Computed values

DFT (r2SCAN) predicts that monoclinic Ba₈ZnGe₂ (No. 12) has an elastic stiffness C11 of 25.5 GPa, an elastic stiffness C12 of 11.4 GPa, an elastic stiffness C13 of 9.2 GPa, an elastic stiffness C22 of 28.4 GPa, an elastic stiffness C23 of 10.2 GPa and an elastic stiffness C33 of 24.1 GPa.
DFT (r2SCAN) gives rhombohedral LiAg₂CdCl₆ (No. 146) a formation energy of -1.10 eV atom⁻¹.
DFT (r2SCAN) predicts that orthorhombic Nb₅O₁₂F (No. 51) has an average partial charge on niobium by Bader partitioning of 2.94 e, an average partial charge on oxygen by Bader partitioning of -1.16 e and an average partial charge on fluorine by Bader partitioning of -0.78 e.
DFT (r2SCAN) gives hexagonal ScHfSnC (No. 186) an interband imaginary permittivity ε″ at 0.5 eV of 52, an interband imaginary permittivity ε″ at 0.75 eV of 39, an interband imaginary permittivity ε″ at 1 eV of 29, an interband imaginary permittivity ε″ at 1.25 eV of 22, an interband imaginary permittivity ε″ at 1.5 eV of 18 and an interband imaginary permittivity ε″ at 2 eV of 19.